At the GGA-PBEsol level, substitutional As in face-centered tetragonal indium (substitution level 1/32) shows a N(E) within ~0.4 eV of EF of 0.420 states/eV per atom.
At the LDA level, a neutral Co antisite on the Ti site (13-fold site) in intermetallic Ti5Co2 (space group #15) (28 atoms per supercell) (remark: doubtful: the average over energy may be far from the value at the Fermi level itself, and can even change the other way) shows a N(E) within ~0.4 eV of EF of 1.087 states/eV per atom.
At the HSE level, a neutral Sn antisite on the Pt site (5-fold site) in intermetallic Ba2Pt3AgSn4 (space group #115) (30 atoms per supercell) shows a N(E) within ~0.4 eV of EF of 0.408 states/eV per atom.
According to GGA-PBEsol, a neutral Ta antisite on the W site (site 3 of 3) in tantalum tungsten molybdenum nitride (TaW3Mo2N6) (space group #8) (36 atoms per supercell) has a N(E) within ~0.4 eV of EF of 0.463 states/eV per atom.
According to r²SCAN, a neutral Al antisite on the Ag site in intermetallic Ca2AgAl7 (space group #99) (40 atoms per supercell) has a N(E) within ~0.4 eV of EF of 0.234 states/eV per atom.
According to SG4, a neutral N monovacancy (next to 3 Hf, 1 Sc and 2 Zr) in scandium hafnium zirconium nitride (ScHf2ZrN4) (space group #10) (32 atoms per supercell) has a N(E) within ~0.4 eV of EF of 0.282 states/eV per atom.
At the r²SCAN+SOC level, intermetallic Sc6PtCu5 (space group #65) shows a N(E) within ~0.4 eV of EF of 0.659 states/eV per atom.
At the HSE level, Tl replacing Sn (next to 1 Ge, 1 Si and 2 Sn) in SnGe2Si4 (space group #1) (substitution level 1/4) shows a N(E) within ~0.4 eV of EF of 0.035 states/eV per atom.